Calculated properties

Formula; Symmetry; System; Theory; Result
ordered RhIn₀.₂Ga₀.₈; P4/mmm; (110) surface; DFT-r2SCAN; workfunction 4.77 eV
ordered InAs₀.₅P₀.₅; P4̄m2; -; DFT-r2SCAN; ion-clamped dielectric constant (r²SCAN) 11.03